Computed values

[harmonic transition-state theory on rev-vdW-DF2] surface step SiH4* + Cl* → SiH3* + HCl* on an Rh(111) slab carrying 6.0 preadsorbed Cl atoms per nm², surface cell area 1.01 nm² (remark: this method missed its lab check on clean surfaces' barriers; a pose with a barely broken bond is lower; an adsorbed state may be short-lived; it may split as it lands): log₁₀(k1/s⁻¹), forward step, per site with θ = 1 for each adsorbed reactant, T = 200 °C = 6.8, log₁₀(k1/s⁻¹), forward step, per site with θ = 1 for each adsorbed reactant, T = 300 °C = 8.0, log₁₀(k1/s⁻¹), forward step, per site with θ = 1 for each adsorbed reactant, T = 400 °C = 8.8
[rev-vdW-DF2] an adlayer of atomic P on Al/Co-terminated CoAl(110), 0.91 nm² cell (remark: not checked against measurements): mean reaction energy per adsorbate for forming the adlayer from PH3(g) and H2(g), at 1.1 nm⁻² = -1.59 eV, mean reaction energy per adsorbate for forming the adlayer from PH3(g) and H2(g), at 4.4 nm⁻² = -1.58 eV, mean reaction energy per adsorbate for forming the adlayer from PH3(g) and H2(g), at 5.5 nm⁻² = -1.44 eV, mean reaction energy per adsorbate for forming the adlayer from PH3(g) and H2(g), at 6.6 nm⁻² = -1.36 eV, mean reaction energy per adsorbate for forming the adlayer from PH3(g) and H2(g), at 8.8 nm⁻² = -1.23 eV, mean reaction energy per adsorbate for forming the adlayer from PH3(g) and H2(g), at 11.0 nm⁻² = -1.10 eV
[ωB97M-V//ωB97X-D3(BJ)] gaseous SbH(iPr), name: hydrido(isopropyl)antimony (remark: not checked against measurements): electron affinity E(optimized neutral) − E(optimized anion) = 1.18 eV
[PBEsol on r2SCAN+rVV10 geometries] SrTiO3 (perovskite, 4 f.u. cell, 1 Zr in place of Ti), P1 phase, (001) film, biaxial strain of +1%, a ≤ b in pseudocubic notation (remark: this method missed its lab check; for one orientation of the dopants): electronic dielectric constant along a = 5.47, relative permittivity at optical frequencies for E ∥ b = 5.47, high-frequency relative permittivity parallel to the c axis = 5.53
[r2SCAN+rVV10] α-cristobalite SiO2(101) surface with 4.9 single silanol groups per nm², band of the bend of OH bonded to Si (mixed with the motion of the slab's own bonds; Si-O stretch of OH bonded to Si; 4 modes per cell) at the reacting site before the step O-H* + HfCp(NMe2)3 → O-Hf(C5H5)(NMe2)2* + HNMe2, cell area 1.6 nm² (remark: not checked against measurements): surface-normal component of the infrared intensity per cell = 11 km/mol
[collision-limit rate theory on r2SCAN-D4//ωB97X-D3(BJ)] gas-phase reaction of AlCl3 with HN(CH3)2 to form Al(N(CH3)2)Cl2 by proton transfer and HCl elimination (remark: the same calculation in ωB97M-V missed its lab check on rates; no saddle was found, and the real rate may be far lower; the pair may be trapped as a complex): upper bound on log10(k∞/cm³ molecule⁻¹ s⁻¹) at 100 °C = -17.7, upper bound on log10(k∞/cm³ molecule⁻¹ s⁻¹) at 200 °C = -16.2, upper bound on log10(k∞/cm³ molecule⁻¹ s⁻¹) at 300 °C = -15.1, upper bound on log10(k∞/cm³ molecule⁻¹ s⁻¹) at 400 °C = -14.3
[r2SCAN+rVV10//rev-vdW-DF2] surface reaction SiH2Br2(a) → SiHBr2(a) + H(a) on the Si termination of hexagonal MoSi2(10-11) (remark: not checked against measurements; the surface itself rearranges): reaction energy with each species adsorbed separately = -1.06 eV
[ωB97M-V//ωB97X-D3(BJ)] gaseous SiS2, name: silicon disulfide: sulfur 3p content of the orbital vacated by vertical electron removal = 97 %, root-mean-square radius of the orbital emptied on vertical ionisation = 2.1 angstrom
[optB86b-vdW on r2SCAN geometries] Zr (P63/mmc), Co on Zr's site (remark: not checked against measurements): E_sol(Co) vs. bulk Co = 0.87 eV
[r2SCAN+rVV10] zinc telluride, As-for-Zn substitution: number of unpaired spins in charge state +1 = 0.0, number of unpaired spins in charge state 0 = 1, number of unpaired spins in charge state -1 = 0.0, number of unpaired spins in charge state -3 = 0.0, μ_As in the PAW sphere at defect charge state q = 0 = 0.33 μB
[ωB97M-V without VV10//ωB97X-D3(BJ)] gaseous BMe(OH2), name: aqua(methyl)boron (remark: not checked against measurements): α_iso (static, electronic) = 6.57 Å3
[transition-state theory on r2SCAN+rVV10] Si40O40N18C10H14 model of amorphous SiOCN with 11 at.% hydrogen, reaction Si-C + HF → Si-F + H-C of one molecule with one Si-C bond, at a typical Si–C linkage of 1.84 Å, target Si bonded to 1 O and 3 C, leaving C to 2 H and 2 Si, with Si–C–X angles of 105°, 109° and 114° (remark: not checked against measurements; the glass is a bond-switching model; no tunnelling or back reaction): log10(A/s⁻¹) at 25 °C (ZPE term included in A) = 15.3, lg k at 400 °C (rate constant k in s⁻¹, reactant molecule already beside the bond) = 6.5, log₁₀ of the pseudo-first-order rate constant per bond in s⁻¹, in equilibrium with gas at 1 bar and 400 °C = -5.7, log10(A/s⁻¹) at 400 °C (ZPE term included in A) = 14.1, lg k at 900 °C (rate constant k in s⁻¹, reactant molecule already beside the bond) = 9.4, log₁₀ of the pseudo-first-order rate constant per bond in s⁻¹, in equilibrium with gas at 1 bar and 900 °C = -0.8
[HSE06 on r2SCAN geometries] non-crystalline In-Zn oxide of metal composition In:Zn = 1:3, O atom (bonded to 1 In and 3 Zn at 2.02 to 2.17 Å) (the higher in coupling of 2 such), non-defective cell, melt-quench realization 4 (remark: such values missed their lab check; a learned potential made the glass): ¹⁷O quadrupolar coupling constant C_Q = 3.45 MHz
[PBEsol on r2SCAN+rVV10 geometries] tetragonal (P4mm) BaTiO3(001) sandwiched between SrO-terminated SrRuO3(001) electrodes under short-circuit conditions, 17 cation planes thick, ending in TiO2, cubic perovskite SrRuO3 strained to fit the film, abrupt single-domain model, with Zr in place of all the outermost cations at its top interface, polarized away from the top interface (remark: the same calculation in HSE06 missed its lab check; a band edge is near the Fermi level in r2SCAN+rVV10, so carriers may spill into the film): EC − EF at the interface that the polarisation points away from = 0.61 eV, electron barrier Φe at the interface with positive bound polarization charge = 0.08 eV, p-type Schottky barrier with polarisation pointing away from the interface = 1.20 eV, EF − EV at the interface that the polarisation points towards = 1.73 eV
[rev-vdW-DF2] one Mo atom filling a single Co vacancy 3.0 Å beneath the Co/Si-terminated (100) facet of CoSi: Mo z-coordinate relative to the top atoms of the clean slab (positive towards vacuum) = -3.00 angstrom, displacement Δr of Mo from its nominal lattice site = 0.06 angstrom, nearest Mo–Si separation = 2.38 angstrom, nearest Mo–Co separation = 2.69 angstrom, AIM atomic charge q_Mo = 0.05 e, Δr_max (host atoms) = 0.19 angstrom
[rev-vdW-DF2] the reaction CH3CC* → CH2CC* + H* on Si-terminated IrSi(011) (axes b < a < c) (remark: not checked against measurements): reaction energy with each species adsorbed separately = 0.60 eV
[one-shot HSE06 on r2SCAN+rVV10 orbitals and geometries] slab model of the monoclinic HfO2 (010) surface (P21/c, free-standing, 6 cation layers), adsorbate density 1 NH3/26 Å² on each face (remark: this method missed its lab check; sensitive to the arrangement of H; the k-mesh can miss a band edge): mean bulk-based ionization potential (IP) of the top and bottom surfaces = 7.39 eV
[rev-vdW-DF2] adsorbed layer of Si atoms on Ni(111), surface cell area 0.85 nm² (remark: not checked against measurements; at best metastable in rev-vdW-DF2): mean reaction energy per adsorbate for forming the adlayer from SiH4(g) and H2(g), at 15.3 nm⁻² = -0.82 eV, mean reaction energy per adsorbate for forming the adlayer from SiH4(g) and H2(g), at 16.5 nm⁻² = -0.73 eV
[RPBE//r2SCAN+rVV10] HfF4(100) with one added HfF4 unit, reaction Hf* + 4 F* + pyridine(g) → HfF4(py)(g) (py = pyridine) at the added Hf atom (originally bonded to 6 F), 1.52 nm² cell (remark: not checked against measurements): net reaction energy per atom removed = -0.82 eV
[PW6B95-D3(BJ)//ωB97X-D3(BJ)] gas-phase reaction HfCpCl3 + cyclo[OSiH2OSiH2] → Hf(OSiH2OSiH2(cyclo[CHCHCHCHCH]))Cl3, second reactant: a molecular model of a siloxane ring of two Si; surface modeled: silica (remark: not checked against measurements): H(products) − H(reactants) at 298 K = -39.2 kJ mol⁻¹
[r2SCAN on HSE06 geometries] β-Si3N4 (P63/m), Cr on Si's site, charge 0, spin 1, about Cs symmetry, nucleus: N with 2 Si at 1.73 Å and 1 Cr at 1.79 Å, 1.79 Å from the atom with the most spin: CQ(¹⁴N) = -1.10 MHz, Voronoi atomic spin population ρ = -0.024 electrons
[r²SCAN] (331) twin boundary in the C54 phase of TiSi2, with a the shortest axis and c the longest: closest Si-Si approach = 2.47 angstrom, d_min(Si-Ti) = 2.47 angstrom, closest Ti-Ti approach = 2.89 angstrom
[HSE] α-alumina (R-3c), O vacancy neighboring a N-for-O substitution, charge 0, spin 1/2, about C1 symmetry, nucleus: O with 4 Al at 1.88 to 2.00 Å, 1.94 Å from the atom with the most spin: principal component of A(¹⁷O) with the smallest absolute value = -24.7 MHz, ¹⁷O principal hyperfine coupling constant (middle by magnitude) = -24.8 MHz, ¹⁷O principal hyperfine coupling constant (largest in magnitude) = -37.9 MHz, core spin-polarisation contribution to A_iso(¹⁷O) = 2.94 MHz
[r²SCAN] cubic cadmium telluride (F-43m), slip by 1/2[110] on the (001) plane, interlayer distance across the slip plane: 1.64 Å (remark: not checked against measurements): γus (normal and lateral relaxation) = 927 mJ/m², u_max/u_slip on the γ-line, relaxed both normal to the plane and sideways = 0.5
[DD-PBE0 on HSE06 geometries] monoclinic IGZO (P2/m), Mn-for-Ga substitution, Ga and Zn ordered in rows, charge 0, spin 2, about Cs symmetry, nucleus: In with 6 O at 2.14 to 2.25 Å, 3.63 Å from the atom with the most spin, mean of 2 alike: Voronoi atomic spin population ρ = 0.003 electrons
[r2SCAN+rVV10//rev-vdW-DF2] BH2OH adsorbed on W(110) (remark: the same calculation in rev-vdW-DF2 missed its lab check): ΔE_ads (negative for stable adsorption) = -2.71 eV, E_f [BH3(g)/H2O(g)/H2(g) reference] = -4.12 eV
[PBE0-D3(BJ)/SMD//B3LYP-D4] aqueous cleavage of the Si-O bond of SiF2-O in the ring SiF2O(SiH2O)4 (a cluster model of SiO2) by acid hydrolysis with H3O⁺, 3 added explicit waters, c(etchant) = 1 mol/L, along the associative path (remark: this method missed its lab check; the change with temperature is unreliable; probably too high, as the hydronium must stay beside the bond): log10 of the Eyring rate constant per bond (s⁻¹) at 80 °C and 1 M etchant = -0.3, log10 of the Eyring rate constant per bond (s⁻¹) at 160 °C and 1 M etchant = 0.1
[r2SCAN-D4//PBE0-D3(BJ)] gas-phase reaction TaMe5 + H2O → TaMe4(OH) + CH4 (remark: not checked against measurements): molar enthalpy of reaction, Δ_rH_m, at 298 K = -176.5 kJ mol⁻¹
[ωB97X-D3(BJ)] gaseous 4-ClC6H4NH2⁺, doublet, cation of: 4-chloroaniline: length of the N–H bond = 1.012 angstrom, length of the N–C bond = 1.328 angstrom, smallest carbon-carbon bond distance = 1.368 angstrom, C-C bond length (max.) = 1.438 angstrom, length of the C–H bond = 1.093 angstrom, length of the C–Cl bond = 1.683 angstrom
[scalar-relativistic MP2] an isolated pair of neutral V and Ge atoms, lowest electronic state found, relative to the separate atoms (remark: not checked against measurements; less sure, as one determinant describes the pair poorly): potential energy of interaction with the atoms 1.2 Å apart = 39.50 eV, potential energy of interaction with the atoms 1.3 Å apart = 24.48 eV, potential energy of interaction with the atoms 2.2 Å apart = -0.696 eV
[r2SCAN-D4//ωB97X-D3(BJ)] gas-phase abstraction Ru(dmpd)2 + CH3 → Ru(CH3C(CH2)CHC(CH2)CH2)(dmpd) + CH4, dmpd: 2,4-dimethylpentadienyl (remark: the same calculation in ωB97M-V missed its lab check on activation energies): enthalpy of activation at 298 K (doublet pathway, from separated reactants) = 23.4 kJ mol⁻¹
[r2SCAN-D4//ωB97X-D3(BJ)] Cl atom loss from gaseous SnCl4 to form SnCl3 (remark: not checked against measurements): bond cleavage energy at 0 K = 3.46 eV